When substitutional Mn on the Si site in 3C-silicon carbide (3C polytype, charge +1, spin 1, about Td symmetry, nucleus: C with 4 Si at 1.88 to 1.89 Å, 3.62 Å from the atom with the most spin, mean of 12 alike) is calculated with HSE06 (remark: may be spin-contaminated), the carbon-13 contact hyperfine coupling is 0.45 MHz, the anisotropic ¹³C HFC A_aniso (A∥ = A_iso + 2A_aniso) is 0.57 MHz and the spin density integrated over the atom's Voronoi cell is 0.000 electrons.
When B on C's site next to N on C's site in C [Fd-3m] (charge -1, spin 1/2, about Cs symmetry, nucleus: C with 4 C at 1.53 to 1.55 Å, 2.36 Å from the atom with the most spin, mean of 2 alike) is calculated with HSE06, the carbon-13 contact hyperfine coupling is 36.9 MHz, the anisotropic ¹³C HFC A_aniso (A∥ = A_iso + 2A_aniso) is 2.63 MHz, the spin density integrated over the atom's Voronoi cell is 0.028 electrons, the s-projected spin magnetization within the atom's PAW sphere is 0.005 electrons and the p-orbital spin population in the atom's PAW sphere is 0.012 electrons.